Simulation summary

crystal, symmetry, system, method, substitutional energy [eV]
Y4CuZn2Ga, R-3m, "Hg substituting for Zn, 1 in 8", PET-OMat-S (machine-learned potential), -0.2